Calculated properties

Within r²SCAN+rVV10 with HSE06 band edges, P4/mmm CoPt(001) on Fm-3m BaO(100) (remark: this method failed a lab check: a barrier's change between two metals on one substrate) is found to have an electron barrier of 0.197 eV and a hole barrier of 3.03 eV.
Within r²SCAN+rVV10, R-3m BaSiF6(10-10) covered by I4/mmm MoSi2(001) is found to have a shortest distance across of 1.88 Å and an interface dipole of 0.931 eV.
Within r²SCAN+rVV10, P63/mmc Mg(0001) covered by Im-3m Fe(110) is found to have a work of separation of 2.68 J/m², a shortest distance across of 2.57 Å and a contact potential of 1.16 eV.
I4/mmm TiGa3(101) on P-3m1 SiTe2(10-10), fit 3 was studied in r²SCAN+rVV10, where its work of separation equals 1.63 J/m², its shortest distance across equals 2.40 Å and its contact potential equals 0.0983 eV.